Calculated properties

## bare (10-10)-oriented GaN surface, ordered monolayer of the amine C18H39N (R-NH2 → RNH2*, R = octadecyl), 3.04 molecules per nm², 1 per cell
rev-vdW-DF2 results
remark: protons moved, so the layer isn't quite the equation's product
number of gauche dihedrals in the tail chains: 0 per cell
mean number of surface anchoring bonds: 1 per molecule
N(molecule)–Ga(surface) bond length: 1.89 Å

## (111) face of bare aluminum, ordered monolayer of the sulfonic acid C18H38O3S (R-SO3H → RSO3* + ½ H2, R = octadecyl), 3.63 molecules per nm², 1 per cell
rev-vdW-DF2 results
number of gauche dihedrals in the tail chains: 0 per cell
mean number of surface anchoring bonds: 2 per molecule
average O–Al bond length (molecule–surface): 1.94 Å

## (110) face of bare copper, ordered monolayer of the amine C10H6F17N (R-NH2 → RNH2*, R = 1H,1H,2H,2H-perfluorodecyl), 3.19 molecules per nm², 2 per cell
rev-vdW-DF2 results
number of gauche dihedrals in the tail chains: 0 per cell
mean number of surface anchoring bonds: 1 per molecule
average N–Cu bond length (molecule–surface): 2.10 Å

## (111) face of bare silver, ordered monolayer of the amine C12H27N (R-NH2 → RNH2*, R = dodecyl), 4.63 molecules per nm², 1 per cell
rev-vdW-DF2 results
number of gauche dihedrals in the tail chains: 0 per cell
mean number of surface anchoring bonds: 1 per molecule
N(molecule)–Ag(surface) bond length: 2.52 Å